Simulation summary

We ran PBEsol on PtPd2Cu6 (C2/m) and found that its formation energy per atom is -0.1 eV/atom. We ran HSE06 on KAu₂P (I4̄2d, tetragonal) (remark: doubtful) and found that its formation energy per atom is -0.4 eV/atom. We ran SevenNet-l3i5+D3(BJ) (machine-learned potential) on Rb₅RhSO₂ (P4/mmm, tetragonal) and found that its formation energy per atom is -0.9 eV/atom. When WCu₈ (I4/mmm, tetragonal) is calculated with PBEsol, the formation energy per atom is 0.2 eV/atom. When HgMg2S2Se (P3m1) is calculated with MACE-MPA-0 (machine-learned potential), the formation energy per atom is -1.0 eV/atom. When Ba₅Hg (C2/m, monoclinic) is calculated with HSE06, the formation energy per atom is -0.2 eV/atom. We ran SevenNet-0 (machine-learned potential) on PbVS₃ (Cmc2₁, orthorhombic) and found that its formation energy per atom is -0.6 eV/atom. When Mo₆Ru₇ (R3̄m, rhombohedral) is calculated with PET-OMat-S (machine-learned potential), the formation energy per atom is 0.1 eV/atom. When ordered In₀.₈₇₅Ga₀.₁₂₅Sb (P4̄m2, tetragonal) is calculated with LDA (remark: doubtful: it includes the strain energy of another functional's geometry), the formation energy per atom is -0.1 eV/atom. When Sc₂Sb₂Se₃Te₃ (Pm, monoclinic) is calculated with HSE06 (remark: doubtful: it includes the strain energy of another functional's geometry), the formation energy per atom is -0.5 eV/atom. We ran rev-vdW-DF2 on Hf₂TaSe₄Te₂ (C2/m, monoclinic) and found that its formation energy per atom is -1.0 eV/atom. We ran SevenNet-0 (machine-learned potential) on V4WC4N (R-3m) and found that its formation energy per atom is -0.5 eV/atom. When Cu₂BiSbS₂Cl₄ (Amm2, orthorhombic) is calculated with r2SCAN, the formation energy per atom is -0.7 eV/atom. We ran r2SCAN on NaAlSiO₄ (I4̄, tetragonal) and found that its formation energy per atom is -3.0 eV/atom. In the lab, Na2Al2Si2O8 (phase not stated) shows a formation enthalpy of -4163.5 kJ/mol (298 K). When LaYScAlO6 (R3) is calculated with r2SCAN (remark: doubtful: it includes the strain energy of another functional's geometry), the formation energy per atom is -3.7 eV/atom. When CdHgZn₃O₅ (R3m, rhombohedral) is calculated with MACE-MPA-0 (machine-learned potential), the formation energy per atom is -1.2 eV/atom.